Calculated properties

## ordered SnS0.2Te0.8 (#44), 8 GPa
DFT-LDA results
computed electronic band gap: 0.00 eV

## Hg5PbS3Se3 (P3m1)
HSEsol results
computed electronic band gap: 0.44 eV

## B1 F15 O3 Te3 (#176), (0001) in-plane biaxial strain of +3%, no out-of-plane cell relaxation
GW (G0W0@r²SCAN) results
computed electronic band gap: 9.14 eV

## Ag5 In4 Ni1 (#12), biaxially strained by +1.2% in the (001) plane
HSEsol results
computed electronic band gap: 0.00 eV

## N1 O2 Y1 Zr1 (#24)
r2SCAN meta-GGA results
computed electronic band gap: 2.69 eV

## Cu4 P3 Sr1 (#123)
rSCAN results
computed electronic band gap: 0.00 eV

## ZrWS3Se (Pm), +4.5% uniaxial strain along [001], other dimensions held
GFN1-xTB (tight binding) results
remark: doubtful: it relaxed to a cell whose proportions differ from the given one's by over 8%
computed electronic band gap: 0.00 eV

## Mg2 Pb2 Se1 Te3 (#115)
HSEsol results
computed electronic band gap: 0.97 eV

## Al1 In2 Se3 (#1), uniaxial [010] strain of +1.2%
HSE06+D3 results
computed electronic band gap: 1.72 eV

## Ba2 Ir1 N6 (#225), at the lattice parameters of Ba2IrO6
SCAN results
computed electronic band gap: 0.00 eV

## Cr2 Fe1 O8 Sr1 (#164), uniaxial [11-20] strain of -1%
HSE12s results
computed electronic band gap: 0.00 eV

## Nb1 V2 W9 (#71), strained +5.4% in shear between [010] and [001]
HSE12s results
computed electronic band gap: 0.00 eV

## Al1 Ga3 Na4 O8 (#1), at the lattice parameters of Cu4AlGa3O8
GW (G0W0@HSE06) results
computed electronic band gap: 6.78 eV

## Al1 Cu1 Pt2 W2 (#11), (001) in-plane biaxial strain of -3%, no out-of-plane cell relaxation
r2SCAN meta-GGA results
computed electronic band gap: 0.00 eV

## In1 W3 (#123)
rev-vdW-DF2 results
computed electronic band gap: 0.00 eV

## Pd3IrTe6 (Cm)
HSE06 hybrid DFT results
computed electronic band gap: 0.00 eV

## FeTi2S4 (F-43m), +3% biaxial strain in the (111) plane
LAK results
computed electronic band gap: 0.00 eV

## Al1 Co2 (#194)
PBEsol+SOC results
computed electronic band gap: 0.00 eV

## O6 Ru1 Sr1 Te1 (#149)
SCAN0 results
computed electronic band gap: 3.17 eV

## C2H6Zn (P21/c), at 4 GPa
HSE06+D3 results
computed electronic band gap: 5.18 eV

## Co5 Mn1 Pt4 (#83)
v2-sregTM results
computed electronic band gap: 0.00 eV

## stannite-type Cu2ZnSiTe4, biaxially strained by +1.6% in the (001) plane
HSE06 hybrid DFT results
computed electronic band gap: 1.08 eV
observed: unstrained Cu2ZnSiTe4 (stannite, I-42m): band gap 1.47 eV (300 K, direct)

## CuInHf2O6 (R3)
HSE06 hybrid DFT results
computed electronic band gap: 2.86 eV

## As2 Ga3 N1 (#156)
HSE06 hybrid DFT results
computed electronic band gap: 0.00 eV

## TaV2N3 (R32)
PBEsol+DMFT results
computed electronic band gap: 0.00 eV

## TiWCo5Pt (Pmm2)
HSE06 hybrid DFT results
computed electronic band gap: 0.00 eV

## Ga2 N1 Sb1 (#156)
HSE06 hybrid DFT results
computed electronic band gap: 0.00 eV

## O1 Sc1 Si1 (#166), at the lattice parameters of YSiO
PBE0-1/3 results
computed electronic band gap: 1.89 eV

## Co4 Sc2 Ti1 Zr1 (#123), biaxially strained by +2.4% in the (100) plane
r2SCAN meta-GGA results
remark: doubtful
computed electronic band gap: 0.00 eV

## S1 Sc2 Se2 (#71)
HSE06 hybrid DFT results
computed electronic band gap: 1.24 eV

## Ga1 Nb15 (#221)
DFT (PBEsol) results
computed electronic band gap: 0.00 eV

## Ag1 Cs3 K2 Sb2 (#166), biaxially strained by -3.6% in the (10-10) plane
AM05 results
computed electronic band gap: 1.06 eV